Calculated properties

Ge-Ge bond oxidation by aqueous H2O2 in wet etching of germanium (modeled as a GeH2(GeH3)-GeH3 cluster), oxidation in a single elementary step, 1 molar etchant, 3 more waters included explicitly
functional: r2SCAN-D4/SMD//B3LYP-D4
remark: this method missed its lab check
GTS − G_reactants (separated reactants) for making 2 Ge-O bonds and breaking Ge-Ge and O-O, at 25 °C: 140.0 kJ/mol